DFT results

## Ta3WCu4Al4 [Cm], Hf substituting for Ta (next to 7 Al, 5 Cu, 1 Ta and 3 W), 1 in 9
r2SCAN+SOC results
remark: doubtful: it includes the strain energy of another functional's geometry
substitutional energy: -0.16 eV

## AlNiCoTi [F-43m], substitutional Pd impurity at the Co site, 1-in-8 replacement
PBEsol results
substitutional energy: -0.21 eV

## Zn$_2$CdSe$_3$ [Cc], substitutional P impurity at the Se site (site 3 of 3), 1-in-18 replacement
HSE06 results
substitutional energy: 2.68 eV

## Pt2Te3 [C2/m], Ga substituting for Pt (next to 3 Pt and 3 Te), 1 in 12
optB88-vdW results
remark: doubtful: it includes the strain energy of another functional's geometry
substitutional energy: 0.49 eV

## Al$_5$Rh$_2$ [P6$_3$/mmc], substitutional Pt impurity at the Rh site (9-fold site), 1-in-8 replacement
r2SCAN results
substitutional energy: 0.06 eV

## SnIn$_2$AgAu$_2$ [P-4m2], substitutional Bi impurity at the Sn site, 1-in-4 replacement
r2SCAN+D3(BJ)-ATM results
substitutional energy: 0.29 eV

## SbBO3, P substituting for Sb in a sheet, 1 in 6
HSE06 results
substitutional energy: -0.53 eV

## Mo3Al2C [P4132], Tl substituting for Al, 1 in 8
SCAN results
remark: doubtful: it includes the strain energy of another functional's geometry
substitutional energy: 1.87 eV

## Ag2HPS4 [P1], As substituting for P, 1 in 4
PBEsol results
substitutional energy: 0.95 eV

## D019 Co$_3$W, substitutional vanadium impurity at the Co site, 1-in-18 replacement
HSE06 results
remark: doubtful: it includes the strain energy of another functional's geometry
substitutional energy: -0.49 eV

## Hf$_7$C$_3$ [R-3m], substitutional Ta impurity at the Hf site (site 4 of 4), 1-in-28 replacement
PET-OMat-S (machine-learned potential) results
substitutional energy: 0.24 eV

## α-Al2O3 [R-3c], Fe substituting for Al, 1 in 16
r2SCAN results
remark: doubtful: two programs disagree under PBEsol
substitutional energy: 4.74 eV

## Sr2Au4AlSn3 [P-4m2], Eu substituting for Sr, 1 in 6
r2SCAN results
remark: doubtful: it includes the strain energy of another functional's geometry
substitutional energy: -0.08 eV

## Ga7AlTe3Se5 [P3m1], Cl substituting for Se (site 2 of 5), 1 in 15
r2SCAN+D3(BJ)-ATM results
remark: doubtful: it includes the strain energy of another functional's geometry
substitutional energy: 1.34 eV

## Al$_{10}$Mn$_3$ [P6$_3$/mmc], substitutional Ga impurity at the Al site (13-fold site), 1-in-20 replacement
HSE06 results
remark: doubtful
substitutional energy: 0.12 eV

## Mo5Si3 [C2/c], Hf substituting for Mo (15-fold site), 1 in 20
r2SCAN results
substitutional energy: -0.71 eV

## LaNi2O4 [C2/c], Zr substituting for La, 1 in 4
PBEsol results
remark: doubtful: it relaxed to a cell whose proportions differ from the given one's by over 8%
substitutional energy: -0.78 eV

## AgRh$_2$Ba$_4$ [I-42d], substitutional Au impurity at the Ag site, 1-in-4 replacement
r2SCAN results
substitutional energy: -1.14 eV

## Hf3Zr2TaN6 [P3m1], O substituting for N (site 5 of 6), 1 in 24
PBEsol results
substitutional energy: -0.81 eV

## Ga$_3$InTe$_4$ [P6$_3$mc], substitutional Zn impurity at the Ga site (site 1 of 3), 1-in-18 replacement
r2SCAN+D3(BJ) results
substitutional energy: 0.41 eV

## Cr$_{23}$C$_6$ [Fm-3m], substitutional W impurity at the Cr site (12-fold site), 1-in-23 replacement
r2SCAN+rVV10 results
substitutional energy: 0.76 eV

## CaPtGeSi2 [I4mm], Pb substituting for Ge, 1 in 9
r2SCAN+SOC results
remark: doubtful: it includes the strain energy of another functional's geometry
substitutional energy: 1.15 eV

## delta-Ni$_2$Al$_3$, substitutional Sc impurity at the Al site (6-fold site), 1-in-18 replacement
SevenNet-l3i5 (machine-learned potential) results
substitutional energy: 0.64 eV

## ZnSnMg$_2$O$_4$ [Pm], substitutional Bi impurity at the Sn site, 1-in-4 replacement
mBEEF results
remark: doubtful: it includes the strain energy of another functional's geometry
substitutional energy: 1.59 eV

## La$_4$Mg$_3$Ge [P4/mmm], substitutional Pb impurity at the Mg site (14-fold site), 1-in-12 replacement
PBEsol results
substitutional energy: -1.16 eV

## Ti2Ni [Fd-3m], Ga substituting for Ni, 1 in 8
HSE06 results
substitutional energy: 0.21 eV

## TiAu3Zn2 [P4/mmm], Li substituting for Zn, 1 in 8
LDA results
remark: doubtful: it includes the strain energy of another functional's geometry
substitutional energy: -0.68 eV

## Rh$_3$Nb$_2$Ta [P4/mmm], substitutional vanadium impurity at the Ta site, 1-in-4 replacement
MACE-MPA-0 (machine-learned potential) results
substitutional energy: 0.25 eV

## SnCdCu$_2$Te$_4$ [I-42m], substitutional Mn impurity at the Cd site, 1-in-4 replacement
N12 results
remark: doubtful: it includes the strain energy of another functional's geometry
substitutional energy: 1.20 eV

## LiNbO3-type zinc tin trioxide [R3c], substitutional Ru impurity at the Sn site, 1-in-8 replacement
HSE06 results
remark: doubtful: it includes the strain energy of another functional's geometry
substitutional energy: 2.44 eV

## Cu$_3$PSSe$_3$ [Cm], substitutional Cl impurity at the Se site (site 1 of 2), 1-in-12 replacement
HSE06 results
remark: doubtful: it includes the strain energy of another functional's geometry
substitutional energy: 0.30 eV

## Ge$_2$SeTe [R3m], substitutional As impurity at the Te site, 1-in-7 replacement
SCAN results
remark: doubtful: it includes the strain energy of another functional's geometry
substitutional energy: 0.57 eV